Simulation summary

| crystal | symmetry | case | functional | remark | result |
|---|---|---|---|---|---|
| theta-alumina | C2/m | substitutional fluorine impurity at the oxygen site adjacent to a substitutional nitrogen impurity at the oxygen site (F_O–N_O), charge -1, spin 1/2, on the O site with 3 Al at a mean 1.83 Å and the O site with 4 Al at a mean 1.93 Å, about C1 symmetry, nucleus: O with 4 Al at 1.80 to 1.98 Å, 1.8 Å from the atom with the most spin | PBEsol on HSE06 geometries | this charge is never the stable one | isotropic ¹⁷O hyperfine constant A_iso -72.5 MHz; axial component of the ¹⁷O hyperfine tensor, (A∥ − A_iso)/2 -3.77 MHz; ¹⁷O C_Q -0.56 MHz; local spin population from Voronoi analysis 0.038 electrons |
| baddeleyite (zirconia) | - | substitutional aluminum impurity at the zirconium site adjacent to a substitutional tantalum impurity at the zirconium site (Al_Zr–Ta_Zr), charge -1, spin 1/2, about C1 symmetry, nucleus: O with 1 Ta at 2.02 Å and 2 Zr at 2.08 to 2.11 Å, 2.02 Å from the atom with the most spin | PBEsol on HSE06 geometries | - | isotropic ¹⁷O hyperfine constant A_iso 3.85 MHz; axial component of the ¹⁷O hyperfine tensor, (A∥ − A_iso)/2 -3.33 MHz; ¹⁷O C_Q 2.23 MHz; local spin population from Voronoi analysis 0.044 electrons |
| HfO2 (hafnium oxide) | Pca21 | substitutional lanthanum impurity at the hafnium site adjacent to a substitutional tantalum impurity at the hafnium site (La_Hf–Ta_Hf), charge +1, spin 1/2, about C1 symmetry, nucleus: O with 1 O at 2.07 Å and 4 Hf at 2.19 to 2.32 Å, 2.07 Å from the atom with the most spin | HSE06 hybrid DFT | a lower, rearranged state exists; the electron may be partly the host's own | isotropic ¹⁷O hyperfine constant A_iso -71.5 MHz; axial component of the ¹⁷O hyperfine tensor, (A∥ − A_iso)/2 -66.4 MHz; ¹⁷O C_Q -6.44 MHz; quadrupolar asymmetry parameter η_Q 0.23; local spin population from Voronoi analysis 0.404 electrons; local s-channel spin population (PAW-sphere projection) 0.011 electrons |
| beta-gallium oxide | C2/m | substitutional lithium impurity at the gallium site adjacent to a substitutional zirconium impurity at the gallium site (Li_Ga–Zr_Ga), charge +1, spin 1, on the Ga site with 4 O at a mean 1.84 Å and the Ga site with 6 O at a mean 2.00 Å, about C1 symmetry, nucleus: O with 1 Li at 1.95 Å and 2 Ga at 2.01 to 2.02 Å, with the most spin | HSE06 hybrid DFT | - | isotropic ¹⁷O hyperfine constant A_iso -24.2 MHz; axial component of the ¹⁷O hyperfine tensor, (A∥ − A_iso)/2 -67.2 MHz; ¹⁷O C_Q -14.8 MHz; quadrupolar asymmetry parameter η_Q 0.21; local spin population from Voronoi analysis 0.924 electrons; local s-channel spin population (PAW-sphere projection) 0.013 electrons |